DFT results

| Crystal | System | Theory | Remark | Result |
|---|---|---|---|---|
| reaction Ru(CH2CHCHCH2)(PhEt)* → Ru(cyclo[C(CHCH3)CHCHCHCHCH])(CH2CHCHCH2)* + H* on Ru(10-11) | PhEt: ethylbenzene | harmonic transition-state theory on RPBE//rev-vdW-DF2 | the barrier may be far too high, as the path may not begin at the reactant's lowest pose | log10 of the forward rate constant in s⁻¹ (200 °C) 3.8; log10 of the forward rate constant in s⁻¹ (300 °C) 5.4; log10 of the forward rate constant in s⁻¹ (400 °C) 6.6; log10 of the reaction probability per collision from the gas (300 °C) 0.0 |
| Si(CH3)2(OH)* → Si(CH3)2* + OH* on Mo(110) | - | harmonic transition-state theory on r2SCAN+rVV10//rev-vdW-DF2 | the same calculation in rev-vdW-DF2 missed its lab check on barriers | log10 of the forward rate constant in s⁻¹ (200 °C) 8.2; log10 of the forward rate constant in s⁻¹ (300 °C) 9.1; log10 of the forward rate constant in s⁻¹ (400 °C) 9.8; log10 of the backward rate constant in s⁻¹ (300 °C, per site at unit coverages) 6.6 |